DFT results

Within DFT (PBEsol), rhombohedral zirconium tantalum carbide (ZrTa$_{6}$C$_{7}$) (R$\bar{3}$m) ((0001) plane strained biaxially by +0.75%) is found to have a density of states N(E) averaged over approximately E$_{F}$ ± 0.4 eV of 0.298 states/eV per atom, a strain-induced change in total energy of 2.442 meV/atom and a direction-averaged in-plane stress σ$_{ip}$ (positive for tension) of 4.635 GPa.

tetragonal LaFePS (P4/nmm) was studied in MACE-MPA-0 (machine-learned potential), where its V/N equals 17.9 Å³/atom.

Within DFT (PBE), orthorhombic Si$_{3}$Ge$_{2}$Sn (Imm2) ((001) in-plane biaxial strain of +1%, no out-of-plane cell relaxation) is found to have a strain-induced change in total energy of 2.160 meV/atom and a direction-averaged in-plane stress σ$_{ip}$ (positive for tension) of 1.507 GPa.

Ba3O2Te (I4/mmm) was studied in PW91 (remark: doubtful), where its m$_{h}$* (harmonic average over directions) equals 0.356 mₑ.

BaSrZr2O6 (P4/mmm) (at 4.5 GPa) was studied in hybrid DFT (HSE06), where its calculated minimum vertical band gap equals 4.874 eV.

Within optB88-vdW, orthorhombic yttrium tantalum oxide (Y$_{3}$TaO$_{7}$) (Cmcm) (at a pressure of 4 GPa) (remark: doubtful) is found to have an electron effective mass m* of 0.95 mₑ.

cubic Li$_{6}$AsO$_{5}$Cl (F$\bar{4}$3m) was studied in DFT (PBE), where its calculated band gap E$_{g}$ equals 3.85 eV.

cubic SiGe$_{7}$ (P$\bar{4}$3m) ((111) plane strained biaxially by +1.6%) was studied in PET-OMAD-S (machine-learned potential) (remark: without LO-TO splitting), where its maximum zone-center phonon frequency (no LO-TO splitting) equals 366 cm^-1.

A two-dimensional crystal of hafnium nitride iodide (strained +1% along both in-plane axes) was studied in PET-OMat-S+D3(BJ) (machine-learned potential), where its strain-induced change in total energy equals 2.774 meV/atom and its average in-plane stress (tensile positive) equals 2.216 N/m.

Within DFT (PBE), trigonal BiSbS$_{3}$ (P3m1) is found to have a calculated band gap E$_{g}$ of 0.61 eV.

Within MACE-MPA-0 (machine-learned potential), hexagonal calcium strontium platinum oxide (CaSrPt$_{2}$O$_{6}$) (P$\bar{6}$m2) is found to have a V/N of 14.2 Å³/atom.

Within PET-OMat-S (machine-learned potential), orthorhombic lanthanum palladium silicide (La$_{2}$PdSi$_{6}$) (Amm2) (remark: without LO-TO splitting) is found to have a maximum zone-center phonon frequency (no LO-TO splitting) of 439 cm^-1.

Nb3SnS6Se2 (Pm) was studied in DFT (LDA) (remark: doubtful: it includes the strain energy of another functional's geometry), where its formation enthalpy equals -0.86 eV atom⁻¹.

Within r²SCAN+rVV10, monoclinic PdNi$_{3}$GeSi$_{3}$ (Pm) is found to have a calculated band gap E$_{g}$ of 0.00 eV.

Within optB86b-vdW, tetragonal titanium aluminide (P4/nmm) is found to have a V/N of 16.3 Å³/atom.

Within PET-OMat-S (machine-learned potential), orthorhombic intermetallic YHfCo$_{11}$ (Imm2) is found to have a formation enthalpy of -0.12 eV atom⁻¹.

rhombohedral Ga$_{3}$Al$_{2}$P$_{3}$As$_{2}$ (R3m) (+1.5% [0001]/[1$\bar{1}$00] shear strain) was studied in DFT (PBEsol), where its average nearest-neighbour interatomic distance equals 2.382 Å, its shortest Al–neighbor distance in the first coordination shell equals 2.367 Å and its longest Al–neighbour distance in the first coordination sphere equals 2.426 Å.

Within DFT (PBEsol), rhombohedral potassium cadmium phosphide (K$_{4}$CdP$_{2}$) (R$\bar{3}$m) is found to have a V/N of 35.1 Å³/atom.

indium antimonide ((001) plane strained biaxially by +1.5%) was studied in DFT (r2SCAN), where its strain-induced change in total energy equals 2.796 meV/atom and its direction-averaged in-plane stress σ$_{ip}$ (positive for tension) equals 0.850 GPa.

trigonal PbAs$_{2}$O$_{6}$ (P$\bar{3}$1m) was studied in DFT (PBE), where its ρ$_{calc}$ equals 6.309 g/cm3, its average nearest-neighbour interatomic distance equals 1.952 Å, its unit-cell edge length a equals 4.976 Å, its c equals 5.562 Å and its Pb-site bond length averaged over the 6 nearest neighbours equals 2.577 Å. Experimentally, it has a density of 6.42 g/cm³ (288 K) and a = 4.87, c = 5.49 Å (PbSb2O6 type).

cubic intermetallic Zn$_{3}$Bi$_{2}$ (Pn$\bar{3}$m) (at a pressure of 1.5 GPa) was studied in DFT (PBEsol), where its unit-cell edge length a equals 6.374 Å, its ρ$_{calc}$ equals 7.875 g/cm3, its average nearest-neighbour interatomic distance equals 2.760 Å, its shortest Zn–neighbor distance in the first coordination shell equals 2.760 Å, its longest Zn–neighbour distance in the first coordination sphere equals 2.760 Å and its ΔV/V$_{0}$ equals -3.110 %.

Within MACE-MPA-0 (machine-learned potential), tetragonal intermetallic MnNiAg$_{2}$ (P4/mmm) is found to have a lowest ω$_{opt}$(Γ) (< 0 if imaginary) of 111.7 cm^-1.

Within hybrid DFT (HSE06), tetragonal sodium manganese arsenide (NaMnAs) (P4/nmm) is found to have a calculated minimum vertical band gap of 1.901 eV and a highest spin moment of any atom of 4.097 Bohr magnetons. In experiments on it, the ordered moment is 4.01 μB (PbFCl type, for Mn, extrapolated to 0 K).

tetragonal tantalum niobium carbide (TaNbC$_{2}$) (P4/mmm) (uniaxial strain ε = +0.75% along [110]) was studied in TPSS, where its V/N equals 11.3 Å³/atom.